Calculated properties

Calculations on a neutral native magnesium interstitial in SrMgPt$_2$Si$_2$ in #164 (54-site supercell) with HSE06 yield an average DOS within approximately ±0.4 eV of the Fermi level of 0.291 states/eV per atom.
Calculations on a neutral native sodium interstitial in Na$_3$LaCl$_6$ in #148 (30-site supercell) with PBEsol (remark: doubtful: the moment doesn't fit the electron count, so bands are partly filled on this k-mesh) yield a net spin magnetic moment per cell of 0.875 μB and a highest spin moment of any atom of 0.225 μB.
With HSE06, we obtain for the (001) surface of YScIr in #62 (17.1 Å thick layer) a calculated band gap of 0.00 eV.
With PBEsol, we obtain for the (111) surface of Cu$_3$Si in #221 (6.2 Å thick layer) an average DOS within approximately ±0.2 eV of the Fermi level of 0.386 states/eV per atom.
Calculations on a chlorine-for-boron substitution in AlB2-type MoB$_2$ (1 of 16 replaced) with r²SCAN yield an average nearest-neighbor distance at the 3-coordinate dopant site of 2.392 angstrom and a volume change per atom of 10.22 %.
With HSE06, we obtain for the (100) surface of MgTl$_2$SiTe$_4$ in #121 (8.3 Å thick layer) a calculated band gap of 1.47 eV.
Calculations on the (010) surface of Ca6Pd5Ag in Cmmm (14.9 Å film) with HSE06 yield a work function Φ of 2.85 eV.
Calculations on TiNb3Co8 in P3m1 with r²SCAN (remark: doubtful) yield a cell parameter a of 4.784 angstrom and a lattice parameter c of 7.785 angstrom.